{"compound": "hydrogenated amorphous silicon carbon nitride (SiCN:H) with 21 at.% H (model composition Si46N32C26H28)", "system": "reaction Si-H + HBr → Si-Br + H2 of one molecule with one Si-H bond, at one 1.49 Å bond picked as typical, with the attacked Si bonded to 1 H, 1 N and 2 C, and the leaving H to 1 Si, with the molecule beside it, before it reacts", "method": "r2SCAN+rVV10", "remark": "the glass is a bond-switching model", "Bader charge on Si at the site of attack [e]": 2.80, "net atomic charge of the leaving H from Bader analysis [e]": -0.67, "Bader charge of the molecule-derived Br [e]": -0.09, "net Bader charge on the transferring H [e]": 0.09}
{"compound": "organosilicate glass (SiCOH) with 25% of the bridging O atoms replaced by CH2 (Si32C16O48H32 supercell)", "system": "reaction Si-O + H2S → Si-SH + H-O of one molecule with one Si-O bond, TS structure, for one Si–O bond (1.64 Å, Si–O–Si angle 135°) chosen for a low-lying TS, with 3 O and 1 C around the attacked Si and 2 Si around the leaving O", "method": "r2SCAN+rVV10", "remark": "the glass is a bond-switching model", "Bader charge on Si at the site of attack [e]": 3.00, "net atomic charge of the leaving O from Bader analysis [e]": -1.53, "Bader charge of the molecule-derived S [e]": -0.59, "net Bader charge on the transferring H [e]": 0.64}
{"compound": "a-SiOCN containing 11 at.% H (Si40O40N18C10H14 cell)", "system": "reaction Si-O + HBr → Si-Br + H-O of one molecule with one Si-O bond, representative 1.62 Å Si–O bond in the empty glass, attacked Si with 3 O + 1 N, leaving O with 2 Si at 120° to the bond", "method": "r2SCAN+rVV10", "remark": "the glass is a bond-switching model", "Bader charge on Si at the site of attack [e]": 3.21, "net atomic charge of the leaving O from Bader analysis [e]": -1.64}
{"compound": "organosilica glass (SiCOH) with equimolar CH3 and Si (model composition Si22C22O33H66)", "system": "reaction Si-CH3 + H2S → Si-SH + CH4 of one molecule with one Si-CH3 bond, saddle-point configuration for scission of one 1.85 Å bond selected as typical, 3 O and 1 C on the attacked Si, 3 H and 1 Si on the outgoing C, whose other bonds start at 110°, 111° and 112° to it", "method": "r2SCAN+rVV10", "remark": "the glass is a bond-switching model", "Bader charge on Si at the site of attack [e]": 3.15, "net atomic charge of the leaving C from Bader analysis [e]": -0.48, "Bader charge of the molecule-derived S [e]": -0.49, "net Bader charge on the transferring H [e]": 0.06}
{"compound": "amorphous SiO2 of ordinary density, built by bond switching", "system": "reaction Si-O + HCl → Si-Cl + H-O of one molecule with one Si-O bond, at one 1.62 Å bond picked for a low transition state, with the attacked Si bonded to 4 O, and the leaving O to 2 Si at an angle of 122° to the bond, with the molecule beside it, before it reacts", "method": "r2SCAN+rVV10", "remark": "the glass is a bond-switching model", "Bader charge on Si at the site of attack [e]": 3.26, "net atomic charge of the leaving O from Bader analysis [e]": -1.61, "Bader charge of the molecule-derived Cl [e]": -0.37, "net Bader charge on the transferring H [e]": 0.38}
{"compound": "Hf2Si2O5N2 (amorphous)", "system": "reaction Si-O + NH3 → Si-NH2 + H-O of one molecule with one Si-O bond, at one 1.61 Å bond picked for a low product, with the attacked Si bonded to 3 O and 1 N, and the leaving O to 1 Si and 1 Hf at an angle of 97° to the bond, at the transition state", "method": "r2SCAN+rVV10", "remark": "a learned potential made the glass; the highest of 2 saddles", "Bader charge on Si at the site of attack [e]": 3.17, "net atomic charge of the leaving O from Bader analysis [e]": -1.42, "Bader charge of the molecule-derived N [e]": -1.54, "net Bader charge on the transferring H [e]": 0.57}
{"compound": "Si2N2O (amorphous)", "system": "reaction Si-N + CH3OH → Si-OCH3 + H-N of one molecule with one Si-N bond, at one 1.73 Å bond picked for a low transition state, with the attacked Si bonded to 1 O and 3 N, and the leaving N to 3 Si at angles of 93° and 156° to the bond, before the molecule comes", "method": "r2SCAN+rVV10", "remark": "a learned potential made the glass", "Bader charge on Si at the site of attack [e]": 3.10, "net atomic charge of the leaving N from Bader analysis [e]": -2.31}
{"compound": "MgSiO3 (amorphous)", "system": "reaction Si-O + H2 → Si-H + H-O of one molecule with one Si-O bond, pristine network, typical Si–O bond of 1.73 Å (attacked Si: 4 O, leaving O: 2 Si, 1 Mg at 94° and 158° to the bond)", "method": "r2SCAN+rVV10", "remark": "a learned potential made the glass", "Bader charge on Si at the site of attack [e]": 3.22, "net atomic charge of the leaving O from Bader analysis [e]": -1.67}
{"compound": "non-crystalline silicon oxycarbide containing 9 atom % C but no H (simulation cell Si42C10O64)", "system": "reaction Si-O + H2S → Si-SH + H-O of one molecule with one Si-O bond, TS structure, for one Si–O bond (1.68 Å, Si–O–Si angle 125°) chosen for a low-lying TS, with 3 O and 1 C around the attacked Si and 2 Si around the leaving O", "method": "r2SCAN+rVV10", "remark": "the glass is a bond-switching model", "Bader charge on Si at the site of attack [e]": 2.99, "net atomic charge of the leaving O from Bader analysis [e]": -1.52, "Bader charge of the molecule-derived S [e]": -0.37, "net Bader charge on the transferring H [e]": 0.41}
{"compound": "porous organosilicate glass (SiCOH) with two methyl groups to three Si (modelled as Si27C18O45H54)", "system": "reaction Si-CH3 + CH3OH → Si-OCH3 + CH4 of one molecule with one Si-CH3 bond, at one 1.83 Å bond picked as typical, with the attacked Si bonded to 3 O and 1 C, and the leaving C to 3 H and 1 Si at angles of 110°, 110° and 112° to the bond, before the molecule comes", "method": "r2SCAN+rVV10", "remark": "the glass is a bond-switching model", "Bader charge on Si at the site of attack [e]": 3.16, "net atomic charge of the leaving C from Bader analysis [e]": -0.74}
{"compound": "hydrogenated amorphous silicon, with 10% H (modelled as H12Si108)", "system": "reaction Si-Si + HCl → Si-Cl + H-Si of one molecule with one Si-Si bond, at one 2.33 Å bond picked for a low transition state, with the attacked Si bonded to 4 Si, and the leaving Si to 4 Si at angles of 89°, 111° and 134° to the bond, before the molecule comes", "method": "r2SCAN+rVV10", "remark": "a learned potential made the glass", "Bader charge on Si at the site of attack [e]": 0.02, "net atomic charge of the leaving Si from Bader analysis [e]": 0.10}
{"compound": "a-SiBCN containing 8 at.% H (Si28B24N54C8H10 cell)", "system": "reaction Si-N + CH3OH → Si-OCH3 + H-N of one molecule with one Si-N bond, at one 1.77 Å bond picked for a low transition state, with the attacked Si bonded to 3 N and 1 C, and the leaving N to 1 H, 1 B and 1 Si at angles of 108° and 146° to the bond, with the molecule beside it, before it reacts", "method": "r2SCAN+rVV10", "remark": "the glass is a bond-switching model; other bonds change too", "Bader charge on Si at the site of attack [e]": 2.97, "net atomic charge of the leaving N from Bader analysis [e]": -1.90, "Bader charge of the molecule-derived O [e]": -1.30, "net Bader charge on the transferring H [e]": 0.66}